Computed values

With DFT-PBEsol, we obtain for Cu substituting for Al at the metastable form of the coincidence interface of Al-terminated θ-CuAl2(001) with N-terminated WC-type TaN(0001) (one antisite atom per 1.08 nm², matched at 3:15 surface cells, rotated by 15°, TaN strained by 0.1% and -3.7%) (remark: the same calculation in r2SCAN missed its lab check; an idealized interface, with no sites tried inside the TaN; the clean interface may be only metastable; a lower structure may exist; the fracture surfaces are metastable; a lower, rearranged form isn't counted; the conductor would break within itself first) a Rice–Wang change in the work of separation per antisite atom on the CuAl₂ fracture surface (negative if embrittling) of 0.15 eV. Calculations on wurtzite GaN co-doped with Ca (25% of cation sites) and Ge (25% of cation sites) (stress-free, one quasi-random Ga24Ca12Ge12N48 cell) with DFT (r2SCAN) (remark: not checked against measurements) yield an open-circuit LA velocity along c, v_L^D of 7.03 km/s. Calculations on a vacancy of O next to interstitial H in HfZrO4 (Pc) (polar orthorhombic phase, Hf and Zr in alternate (001) planes, charge -3, at a 3-fold site of O, C1 symmetry) with HSE06 at r2SCAN's lattice yield a d_min(H–Zr) at the defect (96-atom host supercell, 1 k-point) of 1.976 angstrom. Calculations on thiophene adsorbed on Si(100)-(2×1), with one OH and one H on each dimer, and every OH on the same side of the row (coverage 0.85 per nm², intact) with HSE06-D3//r2SCAN+rVV10 (remark: not checked against measurements) yield an adsorption energy (negative if bound) of -0.49 eV. With DFT (r2SCAN), we obtain for interstitial O₂ in amorphous In-Ga-O (In:Ga = 1:5) (at a site beside a void where it rests at charge 0 as a triplet O2 molecule, with O bonded to no metal, and O bonded to Ga at 2.34 Å) (remark: a learned potential made the glass; not checked against measurements, and a related check on crystals missed; one site in one model) a U_eff of 0.57 eV. With ωB97M-V//ωB97X-D3(BJ), we obtain for gaseous Ru(chd)(CO)2 (name: dicarbonyl(1,3-cyclohexadiene)ruthenium) a C 2p weight in the excess-electron MO of the relaxed anion of 43 %, a Ru 4d weight in the excess-electron MO of the relaxed anion of 29 %, a Ru 5s weight in the excess-electron MO of the relaxed anion of 9 %, an O 2p weight in the excess-electron MO of the relaxed anion of 8 %, a fraction of the excess-electron orbital not spanned by the occupied free-atom shells at the anion equilibrium geometry of 7 % and a r.m.s. radius of the attached electron's orbital in the geometry-optimised anion of 2.1 angstrom. Calculations on a surface Si atom (bonded to 3 Si and 4 Ti, and to C of the adsorbate; 0.1 Å above the adsorbate-free surface's top heavy atom) beside intact adsorbed hexafluoroacetylacetone (enol) on pristine C54 TiSi₂(001) (coverage 0.64 per nm²) with PBEsol ΔSCF on r2SCAN+rVV10 geometries (remark: its lab check passed, but had no case like this; the thin slab distorts; the surface is metastable, as it has a lower form) yield a Si 2p3/2 BE (vs. E_F, one-point calibration to experiment) of 99.68 eV and a Si 2p3/2 CLS relative to the substrate component of 0.52 eV. With r2SCAN+rVV10, we obtain for Si in place of Zr at the 180° domain wall on (010) in polar orthorhombic (Pca21) ZrO2 (with the tetragonal pattern kept and the polar layers in register, charge 0, defect at (0, 0, 0) of the non-polar parent's cell, one defect per 54 Å² of wall, wall moving with oxygen staying in its cation tetrahedron) (remark: not checked against measurements; the defect partly reverses its neighbours; the wall slides freely from some places) a maximum cumulative energy rise as the domain wall passes the defect, easier direction of 0.967 eV and an overall energy barrier for the domain wall to pass the defect, harder direction of 0.967 eV. Calculations on the reaction [C2H5O]* + Hf(NMe2)4 → NMe2* + [C2H5O]Hf(NMe2)3 (Hf(NMe2)4 = tetrakis(dimethylamido)hafnium) at a full inhibitor layer of ethanol (bound by EtOH + OH* → C2H5O* + H2O; 4.1 per nm²) on a-TiO₂ with a surface OH coverage of 4.1 per nm² (1.46 nm² cell) with HSE06-D3(BJ)//r2SCAN+rVV10 (remark: not checked against measurements; one patch of a glass that a learned potential made) yield an energy of the separated products relative to the separated reactants of -0.10 eV. Calculations on 1-hexene adsorbed on a-Al₂O₃ with a surface OH coverage of 7.2 per nm² (1.11 nm² cell) with ωB97M-V//r2SCAN+rVV10 (remark: not checked against measurements; one patch of a glass that a learned potential made; the slab has a lower form) yield a molecular adsorption energy (negative if bound) of -0.78 eV. Calculations on rock salt AlN with Y on 33.3% of the cation sites (stress-free, one quasi-random Al32Y16N48 cell) with r2SCAN+rVV10 yield an average QTAIM atomic charge of Al of 2.49 e, an average QTAIM atomic charge of Y of 1.98 e and an average QTAIM atomic charge of N of -2.32 e. With rev-vdW-DF2//r2SCAN+rVV10, we obtain for the reaction Sc* + 3 F* + 2 CH4(g) → Sc vacancy + ScF(CH3)2(g) + 2 HF(g) at a top Sc atom (originally bonded to 5 F) on (100) ScF₃ at the fivefold site (1.62 nm² cell) (remark: r2SCAN+rVV10 missed its lab check on which materials etch; the vacancy's form may be peculiar to r2SCAN+rVV10) a ΔE_overall per atom removed of 10.33 eV. Calculations on a Si atom (bonded to 2 F, and to 2 Ni of the surface) of intact adsorbed SiF2 on bare, unpassivated (110) NiAl (coverage 1.08 per nm²) with PBEsol ΔSCF on r2SCAN+rVV10 geometries (remark: not checked against measurements) yield a ΔE_B(Si 2p3/2) relative to Si bound to 2 F in SiF₂(g), with the adsorbate-free work function φ added to the Fermi-referenced E_B of -4.43 eV. With LDA on r2SCAN+rVV10 geometries, we obtain for a free-standing (101) film of 6 cation layers cut from tetragonal (P42/nmc) Hf0.5Zr0.5O2 (indexed on a 3.6 × 3.6 × 5.2 Å cell, Hf and Zr in alternate planes, bare, doped with 2 La for Hf and 1 O vacancy per 45 Å² cell, dopants in the outermost cation layer) (remark: not checked against measurements; the doped film is only metastable) a solution energy E_sol of La from hexagonal La₂O₃, with release of monoclinic HfO₂ of -1.195 eV per La and an E_vac offset change vs. undoped film (dopant-side face − far face) of -0.46 eV. Calculations on an O atom (bonded to 4 In at 2.09 to 2.22 Å) in amorphous indium gallium zinc oxide with an atomic ratio of In:Ga:Zn = 10:1:1 (defect-free, quenched sample 4) with LAK on r2SCAN geometries (remark: such values missed their lab check; a learned potential made the glass) yield a ¹⁷O quadrupole coupling C_Q (eQV_zz/h) of -2.04 MHz. With LAK on r2SCAN geometries, we obtain for an In atom (bonded to 6 O at 2.04 to 2.60 Å) in amorphous indium gallium zinc oxide with an atomic ratio of In:Ga:Zn = 3:1:2 (defect-free, quenched sample 3) (remark: such values missed their lab check, which had only other elements; a learned potential made the glass) a nuclear quadrupole interaction constant C_Q(¹¹⁵In) of 232 MHz. Calculations on the reaction Zn* + 2 F* + Hhfac(g) → ZnF(hfac)(g) + HF(g) at the added Zn atom (originally bonded to 5 F) on (110) ZnF₂ with one additional ZnF₂ unit (1.65 nm² cell) with RPBE//r2SCAN+rVV10 (remark: r2SCAN+rVV10 missed its lab check on which materials etch) yield a ΔE_overall per atom removed of 0.48 eV. Calculations on H₃O⁺-assisted cleavage of the Si–O bond by HF in water for the Si(OSiH₃)₂(OH)-OH cluster model of SiO₂ (3 further explicit waters, etchant at 1 mol/L, its parts already together, associative path) with ωB97M-V/SMD//B3LYP-D4 (remark: this method missed its lab check) yield an electronic complexation energy (reactant complex minus separated reactants) of -43.8 kJ mol⁻¹, a ΔE_elec of TS1 (Si–F formation, H transfer) vs. separated reactants of -13.7 kJ mol⁻¹, an electronic energy of the first intermediate (adduct) relative to the separated reactants of -37.7 kJ mol⁻¹, a second-step (H transfer) transition-state electronic energy relative to the reactants at infinite separation of -36.2 kJ mol⁻¹, a relative electronic energy of the second intermediate (adduct, separated reactants set to zero) of -42.9 kJ mol⁻¹ and an electronic energy of TS3 (H transfer) relative to the separated reactants of -28.4 kJ mol⁻¹. With r2SCAN+rVV10//rev-vdW-DF2, we obtain for adsorbed SiI₃OH on Si-terminated tetragonal MoSi₂(112) (remark: the same calculation in rev-vdW-DF2 missed its lab check) an adsorption energy E_ads (negative = bound) of -0.89 eV and a formation energy w.r.t. H₂O(g) + SiH₄(g) + HI(g) + H₂(g) of -3.85 eV. With r2SCAN+rVV10, we obtain for an isolated Cu atom on suspended defect-free single-layer 2H-WSe₂, strained 2% biaxially in tension (where it lands) (remark: this method missed its lab check) an absolute out-of-plane displacement from the sheet mid-plane of 2.78 angstrom. Calculations on HBr/a-InGaZnO₄ (coverage 1.7 nm⁻², clean starting surface) (1.16 nm² cell) with HSE06//r2SCAN+rVV10 (remark: a rebuilt layer, which a real surface needn't reach; one patch of a glass that a learned potential made) yield a change in vacuum level on surface modification, aligned to the potential in the slab interior of 0.16 eV. Calculations on an N atom (in C2H6N; bonded to 2 C, and to 2 W of the surface) of the adsorbed product of the step Ti(NMe2)4 → Ti(NMe2)3* + NMe2* on uncovered (110) face of tungsten (coverage 0.88 per nm²) with r2SCAN on r2SCAN+rVV10 geometries (remark: the product may have lower forms) yield a ground-state Bader charge of N of -1.24 e, a q_Bader(N) with the core hole (hole charge included) of -1.21 e and a gain in QTAIM electron population of the adsorbate due to the core hole (exaggerates the charge transfer) of 0.60. With ωB97M-V/SMD//B3LYP-D4 with 12 explicit outer waters plus a DLPNO-CCSD(T) correction found without them, we obtain for Ti(OH)₄(H₂O)₂ + C₆H₅NO₂ = Ti(C₆H₄NO₂)(OH)₃(H₂O) + 2 H₂O (aqueous) (ligand, in any protonation state: picolinate) (remark: not checked against measurements, and ωB97M-V/SMD's mean absolute error on binding constants is 1.8 log units) a decimal logarithm of the equilibrium constant K at 25 °C of 12.0. With r2SCAN on r2SCAN+rVV10 geometries, we obtain for the reaction Si-N + H2 → Si-H + H-N of one molecule with one Si-N bond in a-SiOCN containing 11 at.% H (Si₄₀O₄₀N₁₈C₁₀H₁₄ cell) (at one 1.73 Å bond picked for a low transition state, with the attacked Si bonded to 2 O, 1 N and 1 C, and the leaving N to 3 Si at angles of 107° and 135° to the bond) (remark: not checked against measurements; the glass is a bond-switching model) a reactant complex energy with respect to the isolated molecule and the empty glass of -0.04 eV.